Simulation summary

Formula, Space group, System, Functional, Remark, Result
Na2AgAuTe2, P-6m2, -, WC, -, density of states within about 0.2 eV of the Fermi level 0.028 states/eV per atom
Zn2SCl2, P-3m1, -, HSE06+D3, -, calculated band gap 2.61 eV
LaPtCu4, P-6m2, on the lattice of SrPtCu4, SCAN, -, density of states within about 0.2 eV of the Fermi level 0.459 states/eV per atom
tetragonal Ta-Rh compound TaRh, P4/nmm, -, LDA, -, density of states within about 0.2 eV of the Fermi level 0.900 states/eV per atom; mean Fermi velocity 3.774 10⁵ m/s
CaCd4Se4Te, Cm, -, HSE06, -, calculated band gap 0.66 eV
trigonal Hf2ZrSe4Te2, P3m1, -, r²SCAN+rVV10, -, volume 27.2 Å³/atom
cubic CaThF6 (calcium thorium fluoride), Fm-3m, -, PBEsol, -, volume 22.4 Å³/atom
cubic ordered Mg0.75Hg0.25S, P-43m, under biaxial strain of +2% in the (110) plane, MACE-MPA-0 (machine-learned potential), -, volume 24.7 Å³/atom
orthorhombic In2GaP3 (indium gallium phosphide), Cmc21, -, GFN1-xTB (tight binding), -, elastic Debye temperature 301.5 K
YTi3, Cmcm, on the lattice of ScTi3, r2SCAN, -, density of states within about 0.2 eV of the Fermi level 0.862 states/eV per atom
trigonal W3MoS2Se6, P3m1, under biaxial strain of +1.5% in the (0001) plane, optPBE-vdW, -, "energy relative to the unstrained cell 6.051 meV/atom; mean in-plane stress, positive in tension 3.111 GPa"
Ag3Cu, P4/mmm, -, PBEsol, -, "resistivity times mean free path, ρλ (in the basal plane) 8.097 10⁻¹⁶ Ω m²; resistivity times mean free path, ρλ (along c) 9.310 10⁻¹⁶ Ω m²"
trigonal CsPbIrH6 (cesium lead iridium hydride), P3m1, -, LDA, -, energy of formation -0.28 eV/atom
trigonal LaMnSbO6, P312, under biaxial strain of -3% in the (10-10) plane, HSE06, -, lowest optical phonon at the zone centre (negative if imaginary) 116.3 cm⁻¹
monoclinic In2BiSbSe4, P2/m, under biaxial strain of -0.8% in the (001) plane, PET-OMAD-S (machine-learned potential), without LO-TO splitting, top optical phonon 161 cm-1
tetragonal LaNiN (lanthanum nickel nitride), P42/mmc, -, MACE-MPA-0 (machine-learned potential), -, bulk modulus 110 GPa